Calculated properties

As dangling bond with mixed Al/Ga/In back bonds (one of each) near the As-terminated In0.5Ga0.5As(001)/Al2O3 interface, 1.0 Å into the In0.5Ga0.5As from interface 2, the lower As-terminated (001) face of In0.5Ga0.5As against Al2O3, total charge 0, reaction: As-H + HCl → As-Cl + H2; RPBE (remark: one path at one site in one model; an end point may not be fully relaxed; more than one step, with one saddle converged; not checked against measurements); energy of the transition state relative to the neutral passivated site alone and HCl in the gas: 2.40 eV